DFT results

Ir1 Si1 (Pnma), Pd diffusion via vacancies, on Ir's site, paired with a vacancy of Ir, axes b < a < c, rich limits set by the pure elements or spontaneous vacancies, ignoring other compounds | DFT (r2SCAN) (remark: this method missed its lab check; an upper bound; diffusion in real samples may be far faster) | activation energy of diffusion with equilibrium vacancies, Ir-rich 4.93 eV | activation energy of diffusion with equilibrium vacancies, Si-rich 3.47 eV
monoclinic ZrO2, (C_O–C_O) defect complex, charge 0, on the O site with 4 Zr at 2.15 to 2.27 Å and the O site with 3 Zr at 2.05 to 2.16 Å | DFT (r2SCAN) (remark: such values missed their lab check) | O 1s binding energy shift relative to defect-free bulk in the initial-state approximation (single atom 2.7 Å from the defect centre) -0.20 eV | initial-state O 1s BE shift vs. pristine bulk (one atom at 2.9 Å from the defect center, lower-valued of 2 distinct environments there) -0.14 eV | initial-state chemical shift of the oxygen 1s binding energy, referenced to the perfect lattice, for the atom with the higher value of 2 distinct kinds lying 2.9 Å from the centre of the defect -0.06 eV | O 1s binding energy shift relative to defect-free bulk in the initial-state approximation (single atom 3.0 Å from the defect centre) -0.03 eV | O 1s binding energy shift relative to defect-free bulk in the initial-state approximation (single atom 3.2 Å from the defect centre) 0.09 eV | initial-state O 1s core-level binding-energy shift relative to the perfect crystal, averaged over 2 atoms 3.3 Å from the defect center 0.03 eV
gas-phase reaction Hf(MeCp)2(CH3)2 + Si(OH)(CH3)(OSiH3)2 → Hf(OSi(CH3)(OSiH3)2)(MeCp)(CH3)2 + MeCpH, second reactant: a molecular model of a silanol beside a methyl; surface modeled: a low-k organosilicate; MeCpH: 1-methylcyclopentadiene | transition-state theory with Eckart tunneling on PW6B95-D3(BJ)//ωB97X-D3(BJ) (remark: not checked against measurements; part of the path wasn't followed, so the barrier may be higher) | log10 of the high-pressure-limit rate constant (cm³ molecule⁻¹ s⁻¹) at 100 °C -24.5 | log10 of the high-pressure-limit rate constant (cm³ molecule⁻¹ s⁻¹) at 200 °C -23.1 | log10 of the high-pressure-limit rate constant (cm³ molecule⁻¹ s⁻¹) at 300 °C -22.1 | log10 of the high-pressure-limit rate constant (cm³ molecule⁻¹ s⁻¹) at 400 °C -21.4
amorphous SiO2 with a surface OH concentration of 4.1 per nm², reaction O-H* + O-Cu(acac)* → (O)2Cu* + Hacac (later ligand exchange; following O-H* + Cu(acac)2 → O-Cu(acac)* + Hacac; the grafted Cu is bonded to one O and one OH of the surface), 1.45 nm² cell | transition-state theory on rev-vdW-DF2//r2SCAN+rVV10 (remark: r2SCAN+rVV10 missed its lab check on barriers; may be largely strain; one patch of a glass that a learned potential made; the products lie above the transition state) | common logarithm of the reaction rate constant over the barrier (s⁻¹) at T = 100 °C 2.7 | common logarithm of the reaction rate constant over the barrier (s⁻¹) at T = 200 °C 4.7 | common logarithm of the reaction rate constant over the barrier (s⁻¹) at T = 300 °C 5.9 | common logarithm of the reaction rate constant over the barrier (s⁻¹) at T = 400 °C 6.8
theta-Al2O3, (Ga_Al–Mg_Al) defect complex, charge +1, spin 1, on the Al site with 4 O at a mean 1.77 Å and the Al site with 6 O at a mean 1.93 Å, about C1 symmetry, nucleus: Al with 4 O at 1.73 to 1.83 Å, 3.56 Å from the atom with the most spin | hybrid DFT (HSE06) (remark: the isotropic part lacks core polarization) | isotropic component of the aluminum-27 hyperfine interaction -11.2 MHz | axial part b of the aluminum-27 hyperfine interaction (A∥ = A_iso + 2b) 0.62 MHz
bare Pt(111), ordered monolayer of the phosphonic acid C6H6F9O3P (R-PO(OH)2 → RPO3H* + ½ H2, R = 1H,1H,2H,2H-perfluorohexyl), 3 molecules per nm², 1 per cell | rev-vdW-DF2 (remark: not checked against measurements) | reaction energy per molecule relative to the uncoated surface and gas-phase molecules (negative = favorable) -1.21 eV | SAM formation energy per area vs the unfunctionalized surface and gas-phase precursor (favorable when negative) -3.6 eV/nm² | substrate workfunction (WF) before SAM deposition 5.98 eV
GeS2 in non-crystalline form, one HCl molecule, at one cell's bottleneck, in a ring of 12 Ge and 12 S atoms, centred 2.68 Å from the nearest atom of the undisturbed glass, closest contact H to S 2.26 Å | PBE0-D3(BJ) on r2SCAN+rVV10 geometries (remark: not checked against measurements; a learned potential made the glass; for the intact gas, which may also react with the glass; the top is approximate, as no saddle converged) | E_TS − E_gas for permeation (TS: highest point of the easiest path through the glass, gas: free-gas reference state) 0.04 eV | diffusion energy barrier ΔE_diff (top of the easiest pathway through the glass, with the lowest-energy site as zero) 0.50 eV
rutile TiO2 (P42/mnm), Hg_Ti, net spin 0 μB at charge 0 and 1 μB at charge -1, in a metastable form at charge 0 | HISS (remark: one charge is never the lowest (negative U); depends on the cell's size) | ΔQ (0/-1) 1.60 amu^½ Å | largest shift in atomic position between the relaxed 0 and -1 charge states 0.13 Å
bare (110)-oriented tungsten surface, C atom (bonded to 2 H, N and C) of intact adsorbed BuNH2, coverage 0.88 per nm² | PBEsol ΔSCF on r2SCAN+rVV10 geometries (remark: its lab check passed, but had no case like this) | binding energy of the C 1s photoemission line (zero at the Fermi level, calibrated using one measured line) 285.92 eV
Ga1 N1, (As_N–Be_Ga) defect complex, charge +1, Cs symmetry, local vibrational mode: the 5th highest of 7, in a phonon gap | DFT (r2SCAN) (remark: its lab check passed, but had no case like this; the structure may be metastable in r2SCAN; the structure changed as it relaxed) | mode frequency (harmonic) 493 cm⁻¹ | mode wavenumber in the harmonic approximation (one N 1.71 Å from the defect's Be labelled as ¹⁵N rather than ¹⁴N) 486 cm⁻¹
an N dangling bond (backed by two Ga and one Al) near the interface of Si3N4 on the polar faces of Al0.25Ga0.75N, 0.8 Å into the Al0.25Ga0.75N from interface 2, the N face, (000-1), of Al0.25Ga0.75N against Si3N4, total charge 0, reaction: N-H + H′2 → N-H′ + HH′ | hybrid DFT (HSE06) (remark: one path at one site in one model; not checked against measurements) | energy of the initial state with respect to a lone neutral passivated site and a free H2 molecule 0.21 eV | product-state energy referenced to the isolated neutral passivated defect and gaseous H2 0.21 eV
unsupported 6-cation-layer (001) slab cleaved from ferroelectric o-ZrO2 (Pca21), polar axis c, 1×2 cell, with 2 × (OH⁻ added on the positive face and H⁺ added on the negative face), doped with 2 Ga for Zr and 1 O vacancy per 53 Å² cell, dopants in the outermost cation layer at the polarization's positive face | LDA on r2SCAN+rVV10 geometries (remark: not checked against measurements; includes a lasting rearrangement of the host) | doping energy per Ga atom, β-Ga2O3 source and m-ZrO2 sink 0.136 eV per Ga
SiF2I2 on Si/Ti-terminated Ti5Si3(0001) | rev-vdW-DF2 (remark: the program warned about an electronic state; an adsorbate has partly split) | ΔZPE_ads -0.02 eV | Bader net charge Q_ads -1.11 e | ΔWF on adsorption, 1.44 nm² per adsorbate 0.27 eV | largest harmonic frequency of the adsorbed species 784 cm⁻¹
C dangling bond back-bonded to three Si atoms near the interface of SiO2 on the polar faces of 4H-SiC (model 2), 0.8 Å into the 4H-SiC from interface 2, the C face, (000-1), of 4H-SiC against SiO2, total charge 0, reaction: C• + H2 → C-H + H | r2SCAN + harmonic transition-state theory (remark: one path at one site in one model; only H's modes are counted; no tunnelling; the same calculation in HSE06 missed its lab check) | reverse-rate isotope ratio, H over D, at T = 125 °C 1.9 | reverse-rate isotope ratio, H over D, at T = 400 °C 1.7
TiSi2O6 in non-crystalline form, one CO molecule | rev-vdW-DF2 on r2SCAN+rVV10 geometries (remark: not checked against measurements; a learned potential made the glass; in some cells counted from a lower form of the glass) | median of E_TS − E_min for diffusion over 5 cells (TS: highest point of the easiest path through the glass, min: lowest-energy site) 1.43 eV
dissociation of adsorbed SiH3N(CH3)2 into adsorbed SiH2N(CH3)2 and H on CH2CHCH2-precovered Co/Si-terminated CoSi(100) (3.4 CH2CHCH2/nm²), 1.17 nm² cell | rev-vdW-DF2 (remark: this method missed its lab check on clean surfaces' barriers; the barrier may be too high, as the path starts above the reactants' lowest state; the layer rearranges into a higher form than its reference, and a lower one may exist) | E_a,app (from the gas-phase reactant) -0.49 eV | ΔE_a,app (covered − clean), with gas-phase reference states 1.48 eV